Simulation summary

Ti2NAs (space group P63/mmc), Bi substituting for Ti, 1 in 16 by DFT-PBEsol → substitutional energy 7.0 eV
Pb4S2SeTe (space group P-1), bismuth dopant on a tellurium site (Bi_Te), 1 in 4 by hybrid DFT (HSE06) (remark: doubtful: it includes the strain energy of another functional's geometry) → substitutional energy 2.0 eV
CuInCr4S8 (space group F-43m), As substituting for S (next to 3 Cr and 1 In), 1 in 16 by hybrid DFT (HSE06) (remark: doubtful: it includes the strain energy of another functional's geometry) → substitutional energy 2.3 eV
TaNbCo5Ni (space group P4/mmm), iron dopant on a cobalt site (Fe_Co) (next to 8 Co and 4 Nb), 1 in 20 by PET-OMat-S (machine-learned potential) → substitutional energy 0.3 eV
Ba3Sr3AgZn2 (space group P31m), Ga substituting for Zn, 1 in 6 by hybrid DFT (HSE06) → substitutional energy -0.5 eV
Y3Sc2In2N7 (space group Imm2), lead dopant on an indium site (Pb_In) (site 2 of 2), 1 in 4 by r2SCAN+SOC (remark: doubtful: it includes the strain energy of another functional's geometry) → substitutional energy 2.9 eV
Nb2O2F3 (space group C2/c), sulfur dopant on an oxygen site (S_O), 1 in 8 by DFT (r2SCAN) → substitutional energy 3.5 eV
Nb6PtAl (space group Pm-3), Si substituting for Al, 1 in 4 by hybrid DFT (HSE06) → substitutional energy -0.7 eV
In2CuAu3Sn3 (space group P3m1), zinc dopant on an indium site (Zn_In) (4-fold site), 1 in 8 by DFT-PBEsol (remark: doubtful) → substitutional energy 0.1 eV
Sr4IrO6 (space group R-3c), Sn substituting for Ir, 1 in 4 by DFT-PBEsol → substitutional energy -2.4 eV
cinnabar-type mercury selenide, molybdenum dopant on a mercury site (Mo_Hg), 1 in 12 by optB88-vdW (remark: doubtful: it includes the strain energy of another functional's geometry) → substitutional energy 1.2 eV
Ba7Al13 (space group P-3m1), mercury dopant on an aluminum site (Hg_Al) (11-fold site), 1 in 26 by DFT (r2SCAN) → substitutional energy -0.2 eV
ScCoZn (space group P31m), Pt substituting for Co (next to 6 Sc and 3 Zn), 1 in 9 by DFT (LDA) (remark: doubtful: it includes the strain energy of another functional's geometry) → substitutional energy -1.7 eV
Ga5Al3P5As3 (space group Pm), oxygen dopant on a phosphorus site (O_P) (site 5 of 5), 1 in 10 by DFT (r2SCAN) → substitutional energy -1.2 eV
WMo3Se6Te2 (space group Cm), bromine dopant on a selenium site (Br_Se) (site 6 of 6), 1 in 12 by DFT (LDA) (remark: doubtful: it includes the strain energy of another functional's geometry) → substitutional energy 0.8 eV
trivanadium tetrasulfide (V3S4) (space group P63/m), bismuth dopant on a vanadium site (Bi_V), 1 in 12 by r2SCAN+SOC (remark: doubtful: it includes the strain energy of another functional's geometry) → substitutional energy 5.1 eV